Computed values

Within PET-MAD-S 1.6 (machine-learned potential), Al$_{3}$In$_{4}$P$_{7}$ (space group R3m) is found to have a V/N of 23.4 A^3/atom. Sn$_{3}$RhLa (space group I4mm) was studied in PET-OMAD-S (machine-learned potential), where its wavenumber of the lowest-lying optical phonon at the Brillouin zone centre (negative if imaginary) equals 60.31 1/cm. BiAgSBr$_{2}$ (space group Cmcm) was studied in PBEsol, where its V/N equals 25.1 A^3/atom. Within MACE-MPA-0 (machine-learned potential), HfGa$_{2}$MgO$_{6}$ (space group R3) is found to have a formation energy per atom of -2.63 eV/atom. Within LDA, MoHfTaS$_{6}$ (space group P3m1) (remark: doubtful: it includes the strain energy of another functional's geometry) is found to have a formation energy per atom of -1.18 eV/atom. PtPd$_{3}$Ba$_{4}$Te$_{4}$ (space group C2) was studied in r2SCAN, where its longitudinal wave velocity of the polycrystalline aggregate equals 3.504 km s⁻¹, its transverse sound velocity v$_{t}$ of the polycrystalline aggregate equals 1.822 km s⁻¹ and its θ$_{D}$^el equals 196.5 K. Al$_{3}$Cu$_{3}$NbTa (space group P4mm) (ε$_{biax}$ = -1.5% in the (001) plane) was studied in HSE06, where its theoretical energy band gap equals 0.00 eV. Within r2SCAN, Al$_{2}$VTi$_{3}$C$_{2}$ (space group P3m1) (remark: without LO-TO splitting) is found to have a top zone-centre optical mode of 663 1/cm.